Simulation summary

| formula | symmetry | functional | remark | result |
|---|---|---|---|---|
| KTcP | P4/nmm | r²SCAN+rVV10 | - | electric field gradient (EFG) Vzz at potassium nuclei -0.87 ×10²¹ V/m²; EFG asymmetry (K) 0.00; magnitude of the K quadrupole coupling constant 1.27 MHz; highest K NQR frequency 0.633 MHz; electric field gradient (EFG) Vzz at technetium nuclei 8.24 ×10²¹ V/m²; EFG asymmetry (Tc) 0.00 |
| La3Mg2In | P4/mmm | r2SCAN meta-GGA | metallic, and in good metals electrons carry most of the heat | carrier thermal conductivity LσT at 300 K calculated with PBEsol 7.7 W m-1 K-1; Pugh's ratio B/G 1.93; compressional wave velocity 3.42 km s⁻¹; transverse speed of sound 1.89 km s⁻¹; average speed of sound 2.11 km s⁻¹; characteristic Debye temperature Θ 199 K; amorphous limit of the lattice thermal conductivity 0.40 W m-1 K-1 |
| CaGaF6 | Fm-3m | r2SCAN meta-GGA | - | Drude plasma frequency 1.09 eV; root mean square (RMS) electron velocity on the Fermi surface 0.82 ×10⁵ m/s; resistivity–mean free path product (ρλ) 36.3 ×10⁻¹⁶ Ω m²; degree of spin polarization of the current -100 % |
| Ba12PtAu6 | R-3, #148 | r2SCAN meta-GGA | - | Ba 5p electron count per atom (filled states) 6.0; band center ε_5p − EF of occupied Ba states -14.60 eV; Pt 5d electron count per atom (filled states) 9.5; band center ε_5d − EF of occupied Pt states -3.36 eV; Au 5d electron count per atom (filled states) 9.8; band center ε_5d − EF of occupied Au states -4.82 eV |
| TaNb3V | C2/m, #12 | r2SCAN meta-GGA | - | average atomic basin volume of tantalum from Bader analysis 18.8 Å3; average atomic basin volume of niobium from Bader analysis 18.0 Å3; average atomic basin volume of vanadium from Bader analysis 14.1 Å3 |
| CrRuIrAl | F-43m, #216 | r2SCAN meta-GGA | - | V/N 13.3 Å³ per atom |
| Ag2Zn4Al5 | Pbam, #55 | r2SCAN meta-GGA | - | average QTAIM charge of Ag -0.90 e; average QTAIM charge of Zn -0.42 e; average QTAIM charge of Al 0.70 e |
| CsUNb2O8 | P-3m1, #164 | r²SCAN+U | - | electric field gradient (EFG) Vzz at cesium nuclei -2.97 ×10²¹ V/m²; EFG asymmetry (Cs) 0.00; magnitude of the Cs quadrupole coupling constant 0.247 MHz; highest Cs NQR frequency 0.053 MHz; electric field gradient (EFG) Vzz at niobium nuclei -0.39 ×10²¹ V/m²; EFG asymmetry (Nb) 0.00 |
| Ag2Au3 | C2/m, #12 | r2SCAN meta-GGA | - | density of electronic states at εF 0.24 per eV per atom |
| Ti3SbTe3 | P63/m, #176 | r²SCAN+rVV10 | - | d(log moment)/d(log volume) 0.48; bulk modulus 46.1 GPa |
| Ba3HfZr2O9 | P-3m1 | r2SCAN meta-GGA | - | electron effective mass 0.56 m₀ |
| La3IrZn3 | C2/m, #12 | r2SCAN meta-GGA | - | unscreened Drude plasma energy 2.90 eV; minimum unscreened plasma energy over polarizations 2.30 eV; first (lowest) plasmon energy 12.24 eV; negative of the ratio of the real to the imaginary part of the permittivity at 633 nm 0.25; solar absorptance αs (opaque) 39 %; luminous transmittance of a 10 nm thick film 27 % |
| MoMn4Ir | F-43m, #216 | r2SCAN meta-GGA | - | elastic modulus c11 314 GPa; elastic modulus c12 105 GPa; elastic modulus c44 108 GPa |
| Ca2Mg3 | P4/mmm | r2SCAN meta-GGA | - | G-modulus 14.1 GPa; elastic modulus 36.3 GPa; transverse contraction ratio 0.28; density 1.72 g/cm³; bulk modulus 28.0 GPa; universal anisotropy index (5G_V/GR + KV/KR − 6) 4.5 |
| C7H9NO2S | P1, #1 | r²SCAN+rVV10 | - | me* (DOS) 5.5 m₀; effective density of states in the conduction band at 300 K 3.2e+20 cm⁻³; energy of the next conduction band above the lowest one 0.06 eV; mh 6.4 m₀; mdh* 8.7 m₀; valence-band effective DOS at 300 K 6.4e+20 cm⁻³ |
| EuAu | Pnma | r2SCAN meta-GGA | - | europium 5d density of states at the Fermi energy per eV per europium atom 0.66; europium 4f density of states at the Fermi energy per eV per europium atom 0.38; gold 5d density of states at the Fermi energy per eV per gold atom 0.040 |